First-principles data

| formula | symmetry | case | method | remark | result |
|---|---|---|---|---|---|
| alpha-IrSn₄(112̄0) surface | - | - | r2SCAN meta-GGA | - | surface energy 0.79 J/m² |
| La2SmO3I3 | Cmme | - | r2SCAN meta-GGA | - | electronic permittivity by r2SCAN 4.28 |
| CrCo₃ | P6₃/mmc | - | OFR2 | - | volume 10.3 Å³ per atom |
| CoHf₂N₄ | Fd3̄m | - | r2SCAN meta-GGA | - | magnetic moment 0.00 μB per atom |
| Fe₆Ge₂P(202̄1) surface | P6̄2m | - | r2SCAN meta-GGA | - | surface energy 1.38 J/m² |
| Pd4Se | P-421c | (112) surface | r2SCAN meta-GGA | on the Pd side of (112), next to Pd | barrier to splitting gaseous CH4 in r2SCAN 0.65 eV; barrier to splitting adsorbed CH4 in r2SCAN 0.78 eV; transition-state energy for splitting CH4 in r2SCAN 0.65 eV; energy of CH4's fragments side by side in r2SCAN 0.23 eV |
| Ba₃LaBC₂₅F₅ | R3 | - | r2SCAN meta-GGA | - | elongation of the equilibrium shape 1; flatness of the equilibrium shape 8.44; share of the equilibrium shape on its main form of face 74 %; mean surface energy of the equilibrium shape 0.60 J/m²; sphericity of the equilibrium shape 0.49 |
| LiGaS2 | Pna21 | - | r2SCAN meta-GGA | - | density-of-states mass of the electrons 0.43 mₑ; density-of-states mass of the holes 1.41 mₑ; electrons' least distance to the next band, among the states near their edge 0.38 eV; electron mass in the lightest direction 0.37 mₑ; electron mass in the heaviest direction 0.57 mₑ; distance from the electrons' edge to the other spin's 0.00 eV |
| Co₃₅BO₃₅N | Pm | - | r2SCAN+U | - | shear modulus 37 GPa; Young's modulus 104 GPa |
| Re₃Ni₂Ir(102) surface | Pmma | spin-restricted | r2SCAN meta-GGA | - | work function 5.24 eV |
| Rb₅Ba₃WSb₃O₁₆ | P1 | - | r2SCAN meta-GGA | - | volume 19.7 Å³ per atom |
| AsS₇ | P1 | - | r2SCAN+rVV10 | - | bulk modulus 11 GPa |
| (NH4)2C2O4·H2O | Pba2 | - | r2SCAN+rVV10 | - | shear modulus 9 GPa; Young's modulus 24 GPa |
| Ir₂CuP₂Br | I4/mmm | face: (0 0 1) | r2SCAN meta-GGA | with most of the surface rearranged | mean surface energy of the equilibrium shape 0.35 J/m²; share of the equilibrium shape on its main form of face 67 %; flatness of the equilibrium shape 6.69; elongation of the equilibrium shape 1; sphericity of the equilibrium shape 0.55; formation energy of a 5 nm particle -0.390 eV per atom |
| cobalt monogermanide(202̄1) surface | P6̄2m | spin-restricted | r2SCAN meta-GGA | - | surface energy 1.74 J/m² |
| CsLa2Y2Te5 | R-3m | - | r2SCAN+rVV10 | - | density 5.83 g/cm³; energy above competing phases 21 meV/atom; cohesive energy 4.74 eV/atom; states at Fermi level 0.55 per eV per atom |
| NbCuAlSi | Pmmm | - | r2SCAN meta-GGA | - | shear modulus 69 GPa; Young's modulus 181 GPa |
| Ca6RhCu5As6 | P-62m | (11-22) surface | the study of adsorption in HSE06 (starting from r2SCAN's structures) | - | adsorption energy of C by HSE06 3.06 eV |
| Cs₃BC₇ | R3̄m | - | r2SCAN+rVV10 | - | density 2.40 g/cm³; energy above competing phases 32 meV/atom; cohesive energy 5.80 eV/atom; states at Fermi level 0.28 per eV per atom |
| LaPdAsO | P4/nmm | - | r2SCAN meta-GGA | - | formation energy -2.08 eV per atom |
| La₆NiW₂O₁₃Cl₅(100) surface | P1̄ | - | r2SCAN+rVV10 | - | surface energy 0.69 J/m² |
| ZnIn₂Se₂S₂(100) surface | F4̄3m | - | r2SCAN meta-GGA | may be polar | surface energy 0.48 J/m² |
| CuCd2InS4 | I-42m | - | r2SCANh | - | formation energy -0.75 eV per atom |
| LiInSiTeSe3 | P1 | - | HSE06 hybrid DFT | - | calculated band gap 2.87 eV |